a shorted capacitor of tetragonal (P4mm) BaTiO3 (001) between Fe(001) electrodes (17 cation planes thick, ending in TiO2, bcc Fe strained to fit the film, abrupt single-domain model) was studied in LDA on r²SCAN+rVV10 geometries (remark: the same calculation in HSE06 missed its lab check; carriers spilled into the film in r2SCAN+rVV10, so barriers and fields reflect a pinned band edge, not the interface), where its Φ_n (P pointing away from the interface) equals 0.05 eV, its n-type SBH (polarization into the interface) equals -0.22 eV, its hole SBH at the interface on the tail side of the polarization vector equals 1.72 eV and its depth of the valence-band maximum below the electrode Fermi level (P toward the interface) equals 2.00 eV. a ferroelectric Pca2_1 ZrO2(001) film sandwiched between Ti(0001) electrodes under short-circuit conditions (8 cation planes thick, hcp Ti strained to fit the film, abrupt single-domain model, polarization counted from cubic fluorite) was studied in spin-polarized r²SCAN+rVV10 on geometries relaxed without spin (remark: the same calculation in HSE06 missed its lab check; the film became distorted at an interface), where its Φ_n (P pointing away from the interface) equals 0.66 eV, its n-type SBH (polarization into the interface) equals 0.59 eV, its hole SBH at the interface on the tail side of the polarization vector equals 3.73 eV and its depth of the valence-band maximum below the electrode Fermi level (P toward the interface) equals 3.80 eV. tetragonal (P4mm) PbTiO3(001) sandwiched between short-circuited Pt(001) electrodes (17 cation planes thick, ending in PbO, at -3% biaxial strain, fcc Pt strained to fit the film, abrupt single-domain model) was studied in r²SCAN+rVV10 (remark: the same calculation in HSE06 missed its lab check), where its Φ_n (P pointing away from the interface) equals 1.71 eV, its n-type SBH (polarization into the interface) equals 0.92 eV, its hole SBH at the interface on the tail side of the polarization vector equals 0.37 eV and its depth of the valence-band maximum below the electrode Fermi level (P toward the interface) equals 1.17 eV. wurtzite ZnO(0001) sandwiched between short-circuited Ru(0001) electrodes (8 cation planes thick, hcp Ru strained to fit the film, abrupt single-domain model) was studied in PBEsol with a finer k-mesh on r²SCAN+rVV10 geometries (remark: the same calculation in HSE06 missed its lab check; carriers spilled into the film in r2SCAN+rVV10, so barriers and fields reflect a pinned band edge, not the interface), where its Φ_n (P pointing away from the interface) equals -0.79 eV, its n-type SBH (polarization into the interface) equals 0.04 eV, its hole SBH at the interface on the tail side of the polarization vector equals 1.49 eV and its depth of the valence-band maximum below the electrode Fermi level (P toward the interface) equals 0.67 eV. the short-circuited CoSi2/o-Hf0.5Zr0.5O2/CoSi2 heterostructure (polar Pca2_1 phase, Si-terminated electrodes, all layers (001)-oriented) (12 cation planes thick, ordered alloy, fluorite-type CoSi2 strained to fit the film, abrupt single-domain model, polarization counted from cubic fluorite) was studied in r²SCAN+rVV10 (remark: the same calculation in HSE06 missed its lab check; the electrode is strained by up to 5.1%), where its Φ_n (P pointing away from the interface) equals 1.55 eV, its n-type SBH (polarization into the interface) equals 1.52 eV, its hole SBH at the interface on the tail side of the polarization vector equals 3.04 eV and its depth of the valence-band maximum below the electrode Fermi level (P toward the interface) equals 3.07 eV. WZ AlN(0001) between N-terminated WN(0001) plates with no voltage across them (8 cation planes thick, NiAs-type WN strained to fit the film, abrupt single-domain model) was studied in r²SCAN+rVV10 (remark: the same calculation in HSE06 missed its lab check; an electrode reconstructed; sensitive to spin), where its Φ_n (P pointing away from the interface) equals 4.03 eV, its n-type SBH (polarization into the interface) equals 4.14 eV, its hole SBH at the interface on the tail side of the polarization vector equals 0.90 eV and its depth of the valence-band maximum below the electrode Fermi level (P toward the interface) equals 0.79 eV. Within LDA on r²SCAN+rVV10 geometries, tetragonal (P4mm) PbZr0.5Ti0.5O3(001) sandwiched between short-circuited Al(001) electrodes (17 cation planes thick, ending in (Zr,Ti)O2, ordered alloy, fcc Al strained to fit the film, abrupt single-domain model) (remark: the same calculation in HSE06 missed its lab check; carriers spilled into the film in r2SCAN+rVV10, so barriers and fields reflect a pinned band edge, not the interface) is found to have a Φ_n (P pointing away from the interface) of -0.21 eV, an n-type SBH (polarization into the interface) of 0.41 eV, a hole SBH at the interface on the tail side of the polarization vector of 2.54 eV and a depth of the valence-band maximum below the electrode Fermi level (P toward the interface) of 1.92 eV. a shorted capacitor of wurtzite Al0.67Sc0.33N (0001) between Si-ended NiSi2(111) electrodes (8 cation planes thick, ordered alloy with zigzag chains of the rarer cation, fluorite-type NiSi2 strained to fit the film, abrupt single-domain model) was studied in RPBE on r²SCAN+rVV10 geometries (remark: the same calculation in HSE06 missed its lab check), where its Φ_n (P pointing away from the interface) equals 1.06 eV, its n-type SBH (polarization into the interface) equals 1.16 eV, its hole SBH at the interface on the tail side of the polarization vector equals 1.89 eV and its depth of the valence-band maximum below the electrode Fermi level (P toward the interface) equals 1.79 eV. Within HSE06 band edges on the r²SCAN+rVV10 line-up, a shorted capacitor of polar (Pca21) Hf0.5Zr0.5O2 (001) between W(110) electrodes (8 cation planes thick, ordered alloy, bcc W strained to fit the film, abrupt single-domain model, polarization counted from cubic fluorite, with 1/2 O added for each outermost cation at its top interface, polarized toward the top interface) (remark: this method missed its lab check) is found to have a Φ_n (P pointing away from the interface) of 1.96 eV, an n-type SBH (polarization into the interface) of 1.83 eV, a hole SBH at the interface on the tail side of the polarization vector of 3.82 eV and a depth of the valence-band maximum below the electrode Fermi level (P toward the interface) of 3.94 eV. a shorted capacitor of wurtzite Al0.67Sc0.33N (0001) between B-ended TiB2(0001) electrodes (8 cation planes thick, ordered alloy with zigzag chains of the rarer cation, AlB2-type TiB2 strained to fit the film, abrupt single-domain model) was studied in PBEsol in Quantum ESPRESSO on r²SCAN+rVV10 geometries (remark: the same calculation in HSE06 missed its lab check; the electrode is strained by up to 6.8%; an electrode reconstructed), where its Φ_n (P pointing away from the interface) equals 1.06 eV, its n-type SBH (polarization into the interface) equals 2.37 eV, its hole SBH at the interface on the tail side of the polarization vector equals 1.96 eV and its depth of the valence-band maximum below the electrode Fermi level (P toward the interface) equals 0.65 eV. Within HSE06 band edges on the r²SCAN+rVV10 line-up, a short-circuited Al(111)/wurtzite Al0.67Sc0.33N(0001)/Al(111) capacitor (6 cation planes thick, ordered alloy with zigzag chains of the rarer cation, fcc Al strained to fit the film, abrupt single-domain model) (remark: this method missed its lab check; the film is so thin that its interfaces distort its middle; an electrode reconstructed) is found to have a Φ_n (P pointing away from the interface) of 1.26 eV, an n-type SBH (polarization into the interface) of 1.46 eV, a hole SBH at the interface on the tail side of the polarization vector of 2.92 eV and a depth of the valence-band maximum below the electrode Fermi level (P toward the interface) of 2.71 eV. a short-circuited thin-film capacitor of (001)-oriented P4mm BaTiO3 contacted by the SrO planes of two SrRuO3(001) electrodes (17 cation planes thick, ending in TiO2, at -2% biaxial strain, cubic perovskite SrRuO3 strained to fit the film, abrupt single-domain model) was studied in r²SCAN+rVV10 (remark: the same calculation in HSE06 missed its lab check; sensitive to spin; a band edge is near the Fermi level in r2SCAN+rVV10, so carriers may spill into the film), where its Φ_n (P pointing away from the interface) equals 1.38 eV, its n-type SBH (polarization into the interface) equals 0.14 eV, its hole SBH at the interface on the tail side of the polarization vector equals 0.88 eV and its depth of the valence-band maximum below the electrode Fermi level (P toward the interface) equals 2.12 eV. Within spin-polarized r²SCAN+rVV10 on geometries relaxed without spin, (0001)-oriented wurtzite Al0.67Sc0.33N between short-circuited vanadium-terminated VN(111) electrodes (8 cation planes thick, ordered alloy with zigzag chains of the rarer cation, rock-salt VN strained to fit the film, abrupt single-domain model) (remark: the same calculation in HSE06 missed its lab check; an electrode reconstructed) is found to have a Φ_n (P pointing away from the interface) of 0.74 eV, an n-type SBH (polarization into the interface) of 1.61 eV, a hole SBH at the interface on the tail side of the polarization vector of 2.59 eV and a depth of the valence-band maximum below the electrode Fermi level (P toward the interface) of 1.71 eV. Within PBEsol on r²SCAN+rVV10 geometries, a shorted capacitor of wurtzite Al0.67Sc0.33N (0001) between Ti-ended TiN(111) electrodes (6 cation planes thick, ordered alloy with zigzag chains of the rarer cation, rock-salt TiN strained to fit the film, abrupt single-domain model) (remark: the same calculation in HSE06 missed its lab check; the electrode is strained by up to 5.6%; the film is so thin that its interfaces distort its middle; a band edge may be pinned at the Fermi level) is found to have a Φ_n (P pointing away from the interface) of 0.23 eV, an n-type SBH (polarization into the interface) of 1.50 eV, a hole SBH at the interface on the tail side of the polarization vector of 2.53 eV and a depth of the valence-band maximum below the electrode Fermi level (P toward the interface) of 1.27 eV. Within self-consistent HSE06 on r²SCAN+rVV10 geometries, a shorted capacitor of wurtzite AlN (0001) between Re(0001) electrodes (8 cation planes thick, hcp Re strained to fit the film, abrupt single-domain model) (remark: the same calculation in HSE06 missed its lab check; a hybrid is unreliable in the metal) is found to have a Φ_n (P pointing away from the interface) of 2.92 eV, an n-type SBH (polarization into the interface) of 3.07 eV, a hole SBH at the interface on the tail side of the polarization vector of 2.76 eV and a depth of the valence-band maximum below the electrode Fermi level (P toward the interface) of 2.61 eV. the short-circuited NiSi2/o-ZrO2/NiSi2 heterostructure (polar Pca2_1 phase, Si-terminated electrodes, all layers (111)-oriented) (6 cation planes thick, fluorite-type NiSi2 strained to fit the film, abrupt single-domain model, polarization counted from cubic fluorite) was studied in PBEsol on r²SCAN+rVV10 geometries (remark: the same calculation in HSE06 missed its lab check; the electrode is strained by up to 5.6%), where its Φ_n (P pointing away from the interface) equals 0.67 eV, its n-type SBH (polarization into the interface) equals 1.02 eV, its hole SBH at the interface on the tail side of the polarization vector equals 3.17 eV and its depth of the valence-band maximum below the electrode Fermi level (P toward the interface) equals 2.82 eV. Within LDA on r²SCAN+rVV10 geometries, a ferroelectric Pca2_1 Hf0.5Zr0.5O2(001) film sandwiched between Mo(110) electrodes under short-circuit conditions (8 cation planes thick, ordered alloy, bcc Mo strained to fit the film, abrupt single-domain model, polarization counted from cubic fluorite, with 1/2 O removed and 1/2 F added for each outermost cation at its top interface, polarized away from the top interface) (remark: the same calculation in HSE06 missed its lab check) is found to have a Φ_n (P pointing away from the interface) of 1.26 eV, an n-type SBH (polarization into the interface) of 1.14 eV, a hole SBH at the interface on the tail side of the polarization vector of 2.73 eV and a depth of the valence-band maximum below the electrode Fermi level (P toward the interface) of 2.85 eV. wurtzite GaN(0001) sandwiched between short-circuited Hf(0001) electrodes (8 cation planes thick, hcp Hf strained to fit the film, single domain) was studied in HSE06 band edges on the r²SCAN+rVV10 line-up (remark: this method missed its lab check; an interface reacted; in GaN, electron barriers came out too high and hole barriers too low), where its Φ_n (P pointing away from the interface) equals 0.85 eV, its n-type SBH (polarization into the interface) equals 2.12 eV, its hole SBH at the interface on the tail side of the polarization vector equals 2.38 eV and its depth of the valence-band maximum below the electrode Fermi level (P toward the interface) equals 1.11 eV. a shorted capacitor of polar (Pca21) Hf0.5Zr0.5O2 (111) between Au(111) electrodes (6 cation planes thick, ordered alloy, fcc Au strained to fit the film, abrupt single-domain model, polarization counted from cubic fluorite) was studied in PBEsol with a finer k-mesh on r²SCAN+rVV10 geometries (remark: the same calculation in HSE06 missed its lab check; the electrode is strained by up to 7.2%; an electrode reconstructed), where its Φ_n (P pointing away from the interface) equals 2.22 eV, its n-type SBH (polarization into the interface) equals 1.89 eV, its hole SBH at the interface on the tail side of the polarization vector equals 1.81 eV and its depth of the valence-band maximum below the electrode Fermi level (P toward the interface) equals 2.14 eV. a shorted capacitor of wurtzite Al0.67Sc0.33N (0001) between Ru-ended RuAl(001) electrodes (8 cation planes thick, ordered alloy with zigzag chains of the rarer cation, CsCl-type RuAl strained to fit the film, abrupt single-domain model) was studied in LDA on r²SCAN+rVV10 geometries (remark: the same calculation in HSE06 missed its lab check; the electrode is strained by up to 5.5%), where its Φ_n (P pointing away from the interface) equals 1.11 eV, its n-type SBH (polarization into the interface) equals 0.55 eV, its hole SBH at the interface on the tail side of the polarization vector equals 1.50 eV and its depth of the valence-band maximum below the electrode Fermi level (P toward the interface) equals 2.07 eV. the short-circuited TiN(111)/Pca2_1-Hf0.5Zr0.5O2(001)/TiN(111) heterostructure with each electrode terminated by its Ti plane (8 cation planes thick, ordered alloy, rock-salt TiN strained to fit the film, abrupt single-domain model, polarization counted from cubic fluorite) was studied in RPBE on r²SCAN+rVV10 geometries (remark: the same calculation in HSE06 missed its lab check; the film became distorted at an interface), where its Φ_n (P pointing away from the interface) equals 0.75 eV, its n-type SBH (polarization into the interface) equals 0.45 eV, its hole SBH at the interface on the tail side of the polarization vector equals 3.38 eV and its depth of the valence-band maximum below the electrode Fermi level (P toward the interface) equals 3.68 eV. Within RPBE on r²SCAN+rVV10 geometries, FE PbTiO3 (tetragonal, P4mm, (001) orientation) between the Ru-terminated faces of two RuAl(001) electrodes shorted together (17 cation planes thick, ending in PbO, CsCl-type RuAl strained to fit the film, abrupt single-domain model) (remark: the same calculation in HSE06 missed its lab check; the electrode is strained by up to 8.0%) is found to have a Φ_n (P pointing away from the interface) of 0.34 eV, an n-type SBH (polarization into the interface) of 0.46 eV, a hole SBH at the interface on the tail side of the polarization vector of 1.45 eV and a depth of the valence-band maximum below the electrode Fermi level (P toward the interface) of 1.34 eV. a shorted capacitor of polar (Pca21) Hf0.5Zr0.5O2 (111) between Ag(111) electrodes (6 cation planes thick, ordered alloy, fcc Ag strained to fit the film, abrupt single-domain model, polarization counted from cubic fluorite) was studied in LDA on r²SCAN+rVV10 geometries (remark: the same calculation in HSE06 missed its lab check; the electrode is strained by up to 6.6%; an electrode reconstructed), where its Φ_n (P pointing away from the interface) equals 1.43 eV, its n-type SBH (polarization into the interface) equals 0.78 eV, its hole SBH at the interface on the tail side of the polarization vector equals 2.54 eV and its depth of the valence-band maximum below the electrode Fermi level (P toward the interface) equals 3.19 eV. a ferroelectric orthorhombic (Pca2_1) HfO2 (001) film sandwiched between short-circuited LaO-terminated LaNiO3(001) electrodes (8 cation planes thick, cubic perovskite LaNiO3 strained to fit the film, abrupt single-domain model, polarization counted from cubic fluorite) was studied in LDA on r²SCAN+rVV10 geometries (remark: the same calculation in HSE06 missed its lab check; the electrode is strained by up to 6.6%; an electrode reconstructed), where its Φ_n (P pointing away from the interface) equals 2.96 eV, its n-type SBH (polarization into the interface) equals 2.66 eV, its hole SBH at the interface on the tail side of the polarization vector equals 1.30 eV and its depth of the valence-band maximum below the electrode Fermi level (P toward the interface) equals 1.60 eV.